Simulation summary

RPBE + dilute-defect thermodynamics predicts that cubic rhodium aluminide (RhAl) (space group Pm-3m) (0.2 at% Al above stoichiometry) (remark: the same calculation in r2SCAN missed its lab check on diffusion in compounds; a lower path may exist) has an Ea = E_f + Em for diffusion by the Al interstitial mechanism at 300 °C, effective value of 6.60 eV.